Compound; Space group; System; Theory; Remark; Electron effective mass [m0]
CaZnSbH; No. 166; -; TM; -; 0.52
ordered Al0.8Ga0.2P0.4As0.6; No. 8; -; WC; doubtful; 0.32
BeCdSe2; I-42d; -; PBEsol; -; 0.16
Sb2SSe2; No. 160; -; r²SCAN+rVV10; -; 0.21
ordered Sr0.5Ca0.5I2; No. 10; two-dimensional structure, 1L; HSE06+D3; doubtful; 0.55
YCuSe2; No. 10; -; WC; -; 0.32
BaMgO2; No. 129; -; OFR2; -; 0.52
Sr2ScO3F; No. 129; -; PBEsol; -; 0.45
InSbO3; No. 148; -; HSE06+D3(BJ); doubtful; 1.27
CaMgSbI; R-3m; sheet, 1 layer; rVV10; -; 0.27
InAl2As3; No. 9; -; LDA; -; 0.06
Ba3PbCa4Te8; I4/mmm; -; PBEsol; -; 0.38
PbCdSn2Se2S2; No. 12; -; MS-PBEl; -; 0.18
ordered Mg0.25Cd0.75S0.25Te0.75; No. 160; -; HISS; -; 0.18
Hf4PdPtNi2Si4; No. 6; -; r²SCAN-L; -; 0.86
WMoSTe3; P21/m; -; TPSS; doubtful; 0.63
Zn2SnS4; No. 111; -; r2SCAN; -; 0.23
Mg2Zn3STe4; R3m; -; r2SCAN; -; 0.16
Ba2NiPtO6; No. 156; -; r2SCAN; doubtful; 1.92
Rb4RhO4; No. 12; -; r2SCAN; doubtful; 3.78
MgSnZn2O4; No. 8; -; PBEsol; -; 0.58
ordered Sn0.5Ge0.25Si0.25O2; No. 10; -; r2SCAN; -; 0.26
BeAg2SnTe2S2; No. 5; -; r2SCAN; doubtful; 0.15
TeSe2; No. 5; two-dimensional structure, number of layers: 5; SCAN+rVV10; doubtful; 0.49
MgSn7O8; No. 38; -; HSE06+D3(BJ); -; 0.43
Ca3Mg6SbP2As3; P31m; -; HLE17; -; 0.45
Cs2PbSbH; P21/m; -; r²SCAN+rVV10; -; 0.19
ZrTeS4; No. 12; two-dimensional structure, number of layers: 2; r²SCAN+D3(BJ); doubtful; 0.43
TiSnPtS6; No. 146; two-dimensional structure, 1L; rVV10; -; 1.00
La2YScO6; No. 14; -; PBEsol; -; 1.49
SrCaYAgSe4; P2/m; -; r2SCAN; -; 0.45
SbNSe; No. 14; -; rev-vdW-DF2; doubtful; 0.65